According to HSE06 hybrid DFT, Zn4Pb2Se4TeS (space group Cm) (remark: doubtful) has a harmonic mean of the directional hole effective masses of 1.916 m_e.

At the r2SCAN+rVV10 level, trigonal Pd4Se7S (space group P3m1) (remark: doubtful: it includes the strain energy of another functional's geometry) shows a mixing enthalpy with respect to P-3m1 PdSe2 and P-3m1 PdS2 of 2.162 meV per atom.

According to EAM (force field), tetragonal TiPt2Cu (space group I4/mmm) has an average volume per atom of 14.4 Å³/atom.

According to AM05, hexagonal WVTiC3 (space group P-6) has a N(E) within ~0.2 eV of E_F of 1.029 states/eV per atom and a largest single-site spin moment (m_max) of 0.000 μB.

According to r2SCAN meta-GGA, rhombohedral MgCd2Hg2Te5 (space group R3m) (under biaxial strain of +2% in the (0001) plane, other dimensions fixed) has a total energy per atom referenced to zero strain of 7.841 meV per atom and a mean in-plane stress (negative in compression) of 1.706 GPa.

According to MS-PBEl, orthorhombic Be2Cd2STe3 (space group Pmm2) has a formation energy of -0.43 eV atom⁻¹.

According to PET-OMat-S+D3(BJ) (machine-learned potential), trigonal BeZn2SeTe2 (space group P3m1) has a bulk modulus K of 57 GPa.

According to DFT (PBEsol), tetragonal Ag2SeI4 (space group I4/m) has a C33 of 30.07 GPa, a C44 of 6.29 GPa, a VRH Poisson's ratio of 0.241, a longitudinal wave speed c_L in a polycrystal of 1.989 km s⁻¹, a polycrystalline transverse sound velocity of 1.161 km s⁻¹ and a θ_D from the mean sound velocity of 119.2 K.

At the WC level, CsLiZnSe2 (space group I-4m2) shows an average electron effective mass of 0.19 m_e.

At the DFT-LDA level, CdZn2S3 (space group P3m1) (+2.4% biaxial strain in the (11-20) plane) shows an average volume per atom of 20.7 Å³/atom.

At the DFT (PBEsol) level, tetragonal Pt2CuAl (space group P4/mmm) shows a basal-plane ρλ of 24.50 10⁻¹⁶ Ω m² and a ρλ along the c-axis of 16.51 10⁻¹⁶ Ω m².

According to DFT (PBEsol), cubic BaMg4La (space group F-43m) has a frequency of the lowest Γ-point optical mode (negative values denote imaginary frequencies) of 70.94 cm⁻¹, a λ of 0.523 and an electronic mean free path ℓ at 300 K of 3.495 nm.